r²SCAN gives an O atom (bonded to 2 In and 1 Ga; to 3 In and 1 Ga without the defect; 3.43 Å from the defect) at interstitial H (charge +1; as a hydroxyl; nearest metals In at 2.3 Å, In at 2.5 Å, In at 2.8 Å, In at 2.8 Å and In at 2.8 Å) in amorphous In-Ga oxide (In:Ga = 2:1) (remark: not checked against measurements; a learned potential made the glass; without the cell's charged background, about 0.2 eV higher per unit of positive charge; with the core hole its sign may differ) a ΔEB(O 1s, initial state) with respect to the pristine-film O average of 0.18 eV and an initial-state ΔBE(O 1s) vs. the same atom without the defect of -0.06 eV.
RPBE predicts that a single Ti adatom on Ru(10-10) (remark: the same calculation in r2SCAN+rVV10 missed its lab check on metal adatoms; the program warned about an electronic state; the slab's magnetism may be an artefact) has an Ead, free-atom reference (negative for exothermic adsorption) of -5.788 eV.
r²SCAN predicts that an O atom (bonded to 1 In, 1 Ga and 1 Zn; 2.68 Å from the defect) at interstitial H (charge -1; as H on metal; nearest metals In at 1.9 Å, In at 1.9 Å, Zn at 2.3 Å, In at 2.7 Å and Ga at 3.3 Å) in non-crystalline In–Ga–Zn oxide with [In]:[Ga]:[Zn] = 3:2:1 (remark: not checked against measurements; a learned potential made the glass; usually not the lowest form at this charge; without the cell's charged background, about 0.2 eV higher per unit of positive charge; with the core hole its sign may differ) has a ΔEB(O 1s, initial state) with respect to the pristine-film O average of -0.23 eV and an initial-state ΔBE(O 1s) vs. the same atom without the defect of 0.00 eV.
PBEsol (partly with r²SCAN force constants) + T-matrix and Boltzmann transport predicts that La_In in cubic indium monoarsenide [F-43m, #216] (zero net charge) (remark: the same calculation in r2SCAN missed its lab check; from a small supercell, whose images affect the defect strongly; the host's gap nearly or wholly closes in this functional) has a number density of defects degrading the 300 K lattice thermal conductivity by 10% of 1.9e+18 cm⁻³ and a number density of defects degrading the 300 K lattice thermal conductivity by 50% of 5e+19 cm⁻³.
r²SCAN gives Au on C's site in C [Fd-3m] (net spin 3 μB at charge 0 and 2 μB at charge -1) a generalized coordinate change ΔQ, charge states 0/-1 of 1.31 amu^½ Å and a largest single-atom relaxation between charge states 0 and -1 of 0.08 Å.
r²SCAN on HSE06 geometries gives the O_P–Si_Ga center in cubic gallium monophosphide (charge -1, spin 1/2, about C1 symmetry, nucleus: P with 4 Ga at 2.35 to 2.57 Å, 2.57 Å from the atom with the most spin) (remark: this charge is never the stable one; the isotropic part lacks core polarization) an isotropic ³¹P hyperfine coupling constant of 240 MHz and a ³¹P anisotropic hyperfine coupling constant b (A∥ = a + 2b) of 6.39 MHz.
HSE predicts that Cr_La in hexagonal lanthanum sesquioxide [P-3m1, #164] (charge -2, spin 5/2, about C1 symmetry, nucleus: O with 4 La at 2.33 to 2.65 Å, 2.89 Å from the atom with the most spin) (remark: this charge is never the stable one; the ground state is unsure) has a net p-electron spin within the atom's projector augmented-wave sphere of 0.022 electrons.
r²SCAN-D4/SMD//B3LYP-D4 with no outer waters and a literature proton hydration energy gives aqueous [Te(OH)6] + 2 e⁻ ⇌ [TeO3]²⁻ + 3 H2O (remark: the same calculation in ωB97M-V/SMD missed its lab check; the method's mean absolute error on like measurements is 0.26 V) a standard-state reduction potential referenced to SHE of 0.07 V.
HSE predicts that Ti on Zr's site next to a vacancy of O in monoclinic ZrO2 [P21/c] (in its lowest form at each charge) (remark: the supercell may bias an open shell's anisotropy; not checked against measurements) has a lowest principal value of the force dipole tensor at defect charge q = 0 (positive when it dilates the crystal) of -8.2 eV, a second-largest principal component of the elastic dipole tensor for charge state 0 (positive if the defect expands the lattice) of -5.1 eV and a highest principal component of the elastic dipole tensor, P_max (charge state 0, positive for expansion of the host) of -3.1 eV.
r²SCAN-D4/SMD//B3LYP-D4 predicts that Ge–Si bond oxidation in Ge(SiH3)(OH)2-SiH3 (SiGe cluster model) by aqueous H2O2 (multistep oxidation, 1 extra explicit water, 1 M etchant) (remark: this method missed its lab check; ωB97M-V's barriers for Ge and SiGe are far above those from measured etch rates) has a maximum Gibbs energy rise from the reactants or any minimum to a later transition state at 25 °C of 79.7 kJ/mol and a log10 of the reaction rate per bond in 1/s from the Eyring equation at 25 °C with 1 M etchant of -1.2.
r²SCAN on HSE06 geometries gives the Zr_Y–O_i center in cubic yttrium sesquioxide [Ia-3, #206] (charge 0, spin 1/2, on the Y site with 6 O at a mean 2.28 Å, about C1 symmetry, nucleus: O with 1 Zr at 2.15 Å and 3 Y at 2.22 to 2.34 Å, 2.51 Å from the atom with the most spin) (remark: this charge is never the stable one) an oxygen-17 quadrupole coupling constant (QCC) of -1.77 MHz and a spin-up minus spin-down electron count in the atom's Voronoi cell of 0.023 electrons.
r²SCAN on r²SCAN+rVV10 geometries gives reacted InMe3 (split into CH3In (on Ta) and 2 × CH3 (on Ta)) on pristine Ta(110) (adsorbate coverage of 0.81 per nm²) (remark: other products may be lower) a post-adsorption work function φ of 4.13 eV.
CCSD(T)//ωB97X-D3(BJ) gives the gas-phase dissociative ionization e⁻ + CrO2H(OiPr) → CrO2(OiPr) + H⁺ + 2 e⁻ (remark: not checked against measurements; some of this molecule's thresholds have a large triples correction; spin-contaminated) a thermochemical threshold Eth(0 K) of 16.21 eV.
LAK on r²SCAN geometries predicts that a Ga atom (bonded to 5 O; 3.81 Å from the defect) at an O vacancy holding one H (charge -1; as H on metal; the missing O was bonded to 3 Ga; nearest metals Ga at 1.4 Å, Ga at 1.9 Å, Ga at 2.0 Å, Ga at 3.2 Å and Ga at 3.5 Å) in amorphous InGaO_x (In/Ga = 1/5) (remark: such values missed their lab check; a learned potential made the glass; metals trap two of the electrons, and in HSE06 such forms are almost never as stable as charge +1) has a ⁷¹Ga quadrupolar coupling constant C_Q of 18.6 MHz.
GGA-PBEsol predicts that GaSb (gallium(III) antimonide) [F-43m, #216] ((111)[11-2] shear test under a steady hydrostatic tensile preload of 2 GPa, otherwise free to deform, stress and strain zeroed after preloading) has a shear stress based on instantaneous area at a shear strain γ of 1.4% of 0.34 GPa, a shear stress based on instantaneous area at a shear strain γ of 3.5% of 0.83 GPa, a shear stress based on instantaneous area at a shear strain γ of 7% of 1.56 GPa, a shear stress based on instantaneous area at a shear strain γ of 10.5% of 2.17 GPa, a shear stress based on instantaneous area at a shear strain γ of 14% of 2.68 GPa and a shear stress based on instantaneous area at a shear strain γ of 17.5% of 3.06 GPa.
GGA-PBEsol gives O diffusion along the coincidence interface of Cu(111) with β-Si3N4(0001) (matched at 9:1 surface cells, rotated by 0°, Si3N4 strained by -0.3% and -0.3%) (remark: the same calculation in r2SCAN missed its lab check; an idealized interface) an Ea along [-101], with any defect formation energy included of 2.78 eV, an Ea along [1-21], with any defect formation energy included of 2.78 eV, an activation energy in the easiest direction minus the bulk value of 2.20 eV and an Ea,gb(min) − Ea,bulk + ΔE_seg of -0.47 eV.
r²SCAN on r²SCAN+rVV10 geometries predicts that a Cl atom (bonded to Ti; Cl-Ti 2.19 Å) of intact adsorbed TiCl4 on fluorinated monoclinic HfO2(001), with 7.6 bridging F per nm² (coverage 0.95 per nm²) (remark: one of several forms of this termination; the surface is metastable, as it has a lower form) has an initial-state Bader charge of Cl (no core hole) of -0.48 e, a q_Bader(Cl) with the core hole (hole charge included) of 0.12 e and an adsorbate's uptake of Bader electrons in response to core ionisation (overstates the charge transfer) of 0.22.
DD-r²SCAN predicts that La on Ca's site next to Na on Ca's site in CaF2 [Fm-3m] (in its lowest form at each charge) (remark: not checked against measurements) has a V_rel (q = +1, EF = VBM) of 12.0 Å^3 and a relaxation volume in charge state +1 with the Fermi level at the conduction band minimum of 23.4 Å^3.
harmonic transition-state theory on optB88-vdW//rev-vdW-DF2 gives the reaction AlH3(N(CH3)3)* → AlH3* + N(CH3)3* on Al-terminated θ-CuAl2(001) precovered with 1.1 iPr-amd per nm² (1.83 nm² cell, iPr-amd: N,N'-diisopropylacetamidinate) (remark: the same calculation in rev-vdW-DF2 missed its lab check on clean surfaces' barriers; may be too fast, as any rise to the separated fragments isn't counted) a lg(k_fwd/s⁻¹) at 200 °C of 6.7, a lg(k_fwd/s⁻¹) at 300 °C of 7.9, a lg(k_fwd/s⁻¹) at 400 °C of 8.8 and a log10 of the unblocked reaction probability per gas-surface encounter at 300 °C (no blocking by the layer) of 0.0.
HSE06 ΔSCF on r²SCAN+rVV10 geometries gives an N atom (in Cl3H5HfN3Ti; bonded to 2 H, Ti and Hf) of the adsorbed product of the step Hf-N-H* + TiCl4 → Hf-N-TiCl3* + HCl (earlier: HfCl4 binds at N-H and loses Cl as HCl, then NH3 replaces the grafted group's Cl with NH2, releasing HCl (three times)) on β-Si3N4 (0001) facet functionalized with NH2 at 6.0/nm² and NH at 6.0/nm² (adsorbate coverage of 0.67 per nm²) (remark: its lab check passed, but had no case like this; the product may have lower forms) a N 1s binding energy (referenced to the vacuum level of the adsorbate-free surface, calibrated to one measured line) of 401.60 eV and a N 1s binding energy shift relative to the substrate peak of 1.17 eV.
r²SCAN gives an O vacancy (charge 0) in amorphous In-Ga-Zn oxide (In:Ga:Zn = 2:3:1) (remark: not checked against measurements; a learned potential made the glass; with the core hole its sign may differ; some sites may ionize in a larger cell; some sites include a lasting rearrangement of the glass) an initial-state O 1s core-electron binding energy shift (ΔCEBE) from the same atoms in the defect-free host, averaged over O within 4 Å of the defect, mean of 32 sites sampled of 0.02 eV, an O 1s core-level shift ΔEB in the initial-state approximation, averaged over all O within 4 Å of the defect and referenced to those atoms without the defect (lowest value among 32 sites) of -0.17 eV, an initial-state O 1s binding energy shift (averaged over O atoms within 4 Å of the defect, relative to the same atoms in the defect-free structure, maximum of 32 sites) of 0.28 eV and an initial-state O 1s ΔBE scatter (1σ) among 32 sites, each averaged over O within 4 Å of the defect, relative to the same atoms without the defect of 0.09 eV.
rev-vdW-DF2//r²SCAN+rVV10 gives the reaction La(NH2)* + F* + NH3(g) → La(NH2)2* + HF(g) at a top La atom (originally bonded to 9 F) on (0001) facet of LaF3 (surface unit cell of 1.33 nm²) (remark: not checked against measurements; a state may be metastable) a reaction energy of the ligand's uptake of 1.63 eV.
LC-ωPBE-D3(BJ)/SMD//B3LYP-D4 gives Si-N cleavage by F⁻(aq) + NH4⁺(aq) in Si(NHSiH3)2(NH2)-NHSiH3 (SiN cluster model) (reactants plus 3 explicit H2O, preformed etchant complex conc. 1 M, associative mechanism) (remark: this method missed its lab check; in ωB97M-V/SMD it lies below a neighboring minimum, so is no barrier from that side) a Gibbs energy ΔG of transition state 2 (transfer of hydrogen) relative to the infinitely separated reactants at 25 °C of 34.6 kJ/mol.
HSE06 on r²SCAN+rVV10 geometries predicts that t-phase HfO2 (P42/nmc) with 6.25% La (cation-site basis) and 1.56% compensating O vacancies (O-site basis) (in-plane lattice fixed to the polar phase's (001) plane at -2% biaxial strain, most stable orientation of this phase, one Hf30La2O63 special quasirandom structure) (remark: the same calculation in r2SCAN+rVV10 missed its lab check; the tetragonal cell is distorted, and is tetragonal only on average) has a ΔE relative to the polar Pca2_1 film of 19.2 meV per formula unit.